Computed values

Calculations on SrYCuSe3 [No. 63] with HSE06 yield a volume of 24.6 Å^3/atom.
Calculations on nickel dioxide [No. 186] ((0001)-plane biaxial strain: +1.5%) with optB86b-vdW+U yield a lowest q = 0 optical phonon frequency ν_opt (minus sign if imaginary) of 38.53 1/cm.